With DFT-r2SCAN, we obtain for TiVGeC (space group P6_3mc) an average Bader volume of Ti of 9.2 Å3, an average Bader volume of V of 9.2 Å3, an average Bader volume of Ge of 19.8 Å3 and an average Bader volume of C of 11.9 Å3.
With r2SCAN+rVV10, we obtain for TlHgScCl6 (space group P-31c) an average Bader volume of Tl of 32.4 Å3, an average Bader volume of Hg of 19.9 Å3, an average Bader volume of Sc of 9.7 Å3 and an average Bader volume of Cl of 32.3 Å3.
With r2SCAN+U+rVV10, we obtain for Tl2MnI2Br4 (space group C2/m) an average Bader volume of Tl of 32.8 Å3, an average Bader volume of Mn of 11.0 Å3, an average Bader volume of I of 40.5 Å3 and an average Bader volume of Br of 32.5 Å3.
Calculations on EuPo (space group Fm-3m) with r2SCAN+rVV10 yield an average Bader volume of Eu of 22.9 Å3 and an average Bader volume of Po of 51.3 Å3.
With DFT-r2SCAN, we obtain for KSrRhO3 (space group C2/m) an average Bader volume of K of 18.9 Å3, an average Bader volume of Sr of 16.5 Å3, an average Bader volume of Rh of 16.9 Å3 and an average Bader volume of O of 14.6 Å3.
Calculations on VNi7Sb2As2 (space group I4/mmm) with DFT-r2SCAN yield an average Bader volume of V of 9.3 Å3, an average Bader volume of Ni of 12.4 Å3, an average Bader volume of Sb of 22.0 Å3 and an average Bader volume of As of 20.6 Å3.
Calculations on LaMg9Ni3 (space group C2/m) with DFT-r2SCAN yield an average Bader volume of La of 27.2 Å3, an average Bader volume of Mg of 10.3 Å3 and an average Bader volume of Ni of 44.1 Å3.
With DFT-r2SCAN, we obtain for YbAuSn (space group Imm2) an average Bader volume of Yb of 16.8 Å3, an average Bader volume of Au of 28.1 Å3 and an average Bader volume of Sn of 25.4 Å3.
With DFT-r2SCAN, we obtain for Ti4Sb2N (space group I4/mmm) an average Bader volume of Ti of 11.4 Å3, an average Bader volume of Sb of 32.1 Å3 and an average Bader volume of N of 11.2 Å3.
With DFT-r2SCAN, we obtain for ZrNbAg2Ge4 (space group P4mm) an average Bader volume of Zr of 14.5 Å3, an average Bader volume of Nb of 15.5 Å3, an average Bader volume of Ag of 16.8 Å3 and an average Bader volume of Ge of 18.9 Å3.
Calculations on LaRh3Sn2 (space group P6/mmm) with DFT-r2SCAN yield an average Bader volume of La of 22.7 Å3, an average Bader volume of Rh of 20.7 Å3 and an average Bader volume of Sn of 17.9 Å3.
Calculations on Na2MgThTe4 (space group P2/m) with r2SCAN+rVV10 yield an average Bader volume of Na of 10.1 Å3, an average Bader volume of Mg of 7.2 Å3, an average Bader volume of Th of 23.6 Å3 and an average Bader volume of Te of 49.6 Å3.